fluorinated monoclinic HfO2(-111) with a surface F density of 18.3 × 10¹⁴ cm⁻², surface Hf atom (bonded to 4 F and 4 O; 2.2 Å below the adsorbate-free surface's top heavy atom) beside intact adsorbed CF3COOH, coverage 0.76 × 10¹⁴ cm⁻²; r2SCAN ΔSCF on r2SCAN+rVV10 geometries (remark: its lab check passed, but had no case like this; the surface is metastable, as it has a lower form; a bond of the surface opens; less sure for a transition metal in a compound); ΔEB(Hf 4f7/2) relative to the substrate line: 0.97 eV; initial-state term of ΔEB(Hf 4f7/2) relative to the substrate line: 0.62 eV; Hf 4f7/2 core-level shift from the substrate line (final-state part only): 0.35 eV